DFT results

Task: estimate the r2SCAN result for PaNiAg4 (P4/nmm).
Answer: ΔE_f -0.03 eV per atom

Q: What does r2SCAN give for NaMgIr4 (F-43m)?
A: The ΔE_f is 0.00 eV per atom.

Task: estimate the r2SCAN+U result for Ca2MnVO4 (P2/m).
Answer: ΔE_f -2.66 eV per atom

Task: estimate the r2SCAN+rVV10 result for CuZrSbO5 (Cc).
Answer: ΔE_f -2.16 eV per atom

Q: What does r2SCAN give for InTaF3 (P21/c)?
A: The ΔE_f is -2.42 eV per atom.

Task: estimate the r2SCAN+rVV10 result for CBi2 (P-3).
Answer: ΔE_f 0.07 eV per atom

Q: What does r2SCAN give for LiY2O3 (Cmmm)?
A: The ΔE_f is -3.07 eV per atom.

Q: What does r2SCAN+U give for Cu3MgGe2O8 (P43212)?
A: The ΔE_f is -1.60 eV per atom.

Q: What does HSEsol give for CsNa3TiSe4 (P-43m)?
A: The ΔE_f is -1.29 eV per atom.

Q: What does r2SCAN+rVV10 give for Pb3Se4 (C2)?
A: The ΔE_f is -0.57 eV per atom.

Q: What does r2SCAN give for Cu2WO6 (P63/mcm)?
A: The ΔE_f is -1.12 eV per atom.

Q: What does r2SCAN+rVV10 give for La2Ni2Te5 (C2/m)?
A: The ΔE_f is -1.09 eV per atom.

Task: estimate the r2SCAN+rVV10 result for BaTi(BO3)2 (R-3c).
Answer: ΔE_f -3.10 eV per atom

Task: estimate the r2SCAN result for CaAg4MgO4 (P21).
Answer: ΔE_f -1.29 eV per atom

Q: What does r2SCAN+rVV10 give for PdIn2SiSe6 (P2/c)?
A: The ΔE_f is -0.57 eV per atom.

Q: What does r2SCAN+rVV10 give for FeHfNS2 (P321)?
A: The ΔE_f is -1.24 eV per atom.

Q: What does r2SCAN+rVV10 give for Ag4PtSe3 (P-3)?
A: The ΔE_f is -0.17 eV per atom.

Task: estimate the r2SCAN result for Mn2PtAl (Cmcm).
Answer: ΔE_f -0.66 eV per atom

Task: estimate the r2SCAN+U result for YCoMnO5 (P4/mmm).
Answer: ΔE_f -2.12 eV per atom

Task: estimate the r2SCAN+rVV10 result for Mg3Sb2As4 (C2/m).
Answer: ΔE_f -0.36 eV per atom

Task: estimate the r2SCAN result for ordered Hf0.125Ti0.875 (Fm-3m).
Answer: ΔE_f 0.11 eV per atom

Q: What does r2SCAN give for Ni4PdPt (Amm2)?
A: The ΔE_f is -0.04 eV per atom.

Task: estimate the r2SCAN result for La3B2 (Pm).
Answer: ΔE_f -0.22 eV per atom

Task: estimate the r2SCAN result for ScCrO3 (Pnma).
Answer: ΔE_f -3.13 eV per atom